Computed values

When Zn₂SSe (Cm) ([001]–[010] shear strain: +3.6%) is calculated with GGA-PBEsol, the mh* (harmonic average over directions) is 0.353 m_e, the strain energy per atom is 2.496 meV per atom and the τ is 1.069 GPa.